According to DFT-r2SCAN, Na2SrGeCl6 (R3) has a formation energy from the elements of -1.91 eV/atom.